{"formula": "wurtzite ZnO with silicon substituted on 2.08% of cation sites and a compensating cation-vacancy concentration of 2.08% of cation sites", "case": "stress-free, one quasi-random Zn46SiO48 cell", "xc": "DFT-LDA", "remark": "the same calculation in r2SCAN+rVV10 missed its lab check", "ε∞ perpendicular to c": 4.90, "ε∞,∥": 4.98}
{"formula": "wurtzite-type GaN with magnesium substituted on 25% and zirconium on 25% of the cation sites", "case": "stress-free, one quasi-random Ga24Mg12Zr12N48 cell", "xc": "HSE", "remark": "the same calculation in r2SCAN+rVV10 missed its lab check", "ε∞ perpendicular to c": 5.43, "ε∞,∥": 5.59}
{"formula": "wurtzite-type GaN with magnesium substituted on 4.17% and germanium on 4.17% of the cation sites", "case": "stress-free, one quasi-random Ga44Mg2Ge2N48 cell", "xc": "r2SCAN+rVV10", "remark": "this method missed its lab check", "ε∞ perpendicular to c": 5.35, "ε∞,∥": 5.51}
{"formula": "wurtzite AlN with Mg on 25% of the cation sites and Zr on 25% of the cation sites", "case": "stress-free, one quasi-random Al24Mg12Zr12N48 cell", "xc": "DFT-LDA", "remark": "the same calculation in r2SCAN+rVV10 missed its lab check", "ε∞ perpendicular to c": 5.68, "ε∞,∥": 6.02}
{"formula": "wurtzite-type Al0.67Sc0.33N with zinc substituted on 2.08% and silicon on 2.08% of the cation sites", "case": "stress-free, one quasi-random Al30Sc16SiZnN48 cell", "xc": "GGA-PBEsol", "remark": "the same calculation in r2SCAN+rVV10 missed its lab check", "ε∞ perpendicular to c": 5.44, "ε∞,∥": 5.77}
{"formula": "wurtzite Al0.75Sc0.25N doped with 4.17% Lu on the cation sites", "case": "stress-free, one quasi-random Al34Sc12Lu2N48 cell", "xc": "GGA-PBEsol", "remark": "the same calculation in r2SCAN+rVV10 missed its lab check", "ε∞ perpendicular to c": 5.32, "ε∞,∥": 5.58}
{"formula": "wurtzite-type AlN with calcium substituted on 8.33% and zirconium on 8.33% of the cation sites", "case": "stress-free, one quasi-random Al40Ca4Zr4N48 cell", "xc": "r²SCAN", "remark": "the same calculation in r2SCAN+rVV10 missed its lab check", "ε∞ perpendicular to c": 4.66, "ε∞,∥": 4.88}
{"formula": "wurtzite-type AlN with zinc substituted on 16.7% and silicon on 16.7% of the cation sites", "case": "(0001) film at +3% biaxial strain, one quasi-random Al32Zn8Si8N48 cell", "xc": "r²SCAN", "remark": "the same calculation in r2SCAN+rVV10 missed its lab check", "ε∞ perpendicular to c": 4.55, "ε∞,∥": 4.65}
{"formula": "wurtzite Al0.67Sc0.33N with Gd on 8.33% of the cation sites", "case": "stress-free, one quasi-random Al28Sc16Gd4N48 cell", "xc": "r²SCAN", "remark": "the same calculation in r2SCAN+rVV10 missed its lab check", "ε∞ perpendicular to c": 5.26, "ε∞,∥": 5.43}
{"formula": "wurtzite AlN doped with 8.33% In on the cation sites", "case": "(0001) film at -1% biaxial strain, one quasi-random Al44In4N48 cell", "xc": "GGA-PBEsol", "remark": "the same calculation in r2SCAN+rVV10 missed its lab check", "ε∞ perpendicular to c": 4.73, "ε∞,∥": 4.98}
{"formula": "wurtzite Ga0.75Sc0.25N doped with 2.08% In on the cation sites", "case": "stress-free, one quasi-random Ga35Sc12InN48 cell", "xc": "GGA-PBEsol", "remark": "the same calculation in r2SCAN+rVV10 missed its lab check", "ε∞ perpendicular to c": 6.19, "ε∞,∥": 6.38}
{"formula": "wurtzite AlN with B on 8.33% of the cation sites", "case": "(0001) film at -2% biaxial strain, one quasi-random Al44B4N48 cell", "xc": "GGA-PBEsol", "remark": "the same calculation in r2SCAN+rVV10 missed its lab check", "ε∞ perpendicular to c": 4.57, "ε∞,∥": 4.85}